First-principles data

TaWN₂ (space group #156), (11-20) slab, 9.2 Å film by GGA-PBEsol → density of states within about 0.2 eV of the Fermi level 0.438 states/eV per atom
ordered Zr₀.₅Ti₀.₅SnSe₄ (space group #10), atomically thin sheet, 2 layers by WC+SOC → density of states within about 0.2 eV of the Fermi level 0.248 states/eV per atom
RuCoNi (space group P21/m) by RPBE → density of states within about 0.2 eV of the Fermi level 1.404 states/eV per atom, spin polarisation near the Fermi level -16.97 %, largest spin moment on one atom 1.191 μB
TaWC₂ (space group #12) by GGA-PBEsol → density of states within about 0.2 eV of the Fermi level 0.344 states/eV per atom
FeBiI (space group #31), (1 0 0) slab, 9.3 Å film by GGA-PBEsol (remark: doubtful) → density of states within about 0.2 eV of the Fermi level 0.683 states/eV per atom
TiNiGeSi (space group #31) by GGA-PBE → density of states within about 0.2 eV of the Fermi level 0.331 states/eV per atom
Ta₂NbC₃ (space group #189), (10-11) slab, 10.0 Å film by GGA-PBEsol → density of states within about 0.2 eV of the Fermi level 0.385 states/eV per atom
hcp Pb (space group #194) by LDA (VWN) → density of states within about 0.2 eV of the Fermi level 0.548 states/eV per atom
FeMoAs₂ (space group #31) by GGA-PBE → density of states within about 0.2 eV of the Fermi level 0.583 states/eV per atom, spin polarisation near the Fermi level -56.08 %, largest spin moment on one atom 1.933 μB
HfTi₂N₃ (space group #164), (10-10) slab, 7.9 Å film by vdW-DF → density of states within about 0.2 eV of the Fermi level 0.493 states/eV per atom
LiZn3 (space group P63/mmc), (0001) surface, 6.6 Å film by GGA-PBEsol → density of states within about 0.2 eV of the Fermi level 0.378 states/eV per atom
Fe₃MnPtNi (space group #99) by GGA-PBEsol (remark: doubtful) → density of states within about 0.2 eV of the Fermi level 0.871 states/eV per atom, spin polarisation near the Fermi level -3.57 %, largest spin moment on one atom 2.624 μB
EuGe2-type BaSi₂, (11-20) slab, 4.0 Å film by GGA-PBEsol → density of states within about 0.2 eV of the Fermi level 0.469 states/eV per atom
Sb, (0001) film, about 15 Å thick, with Sn for the outermost Sb by GGA-PBEsol → density of states within about 0.2 eV of the Fermi level 0.706 states/eV per atom
PdSi (space group #198), (0 0 1) slab, 7.2 Å film by r²SCAN → density of states within about 0.2 eV of the Fermi level 0.303 states/eV per atom
LiBC₅ (space group #38) by PBEsol+D3 → density of states within about 0.2 eV of the Fermi level 0.022 states/eV per atom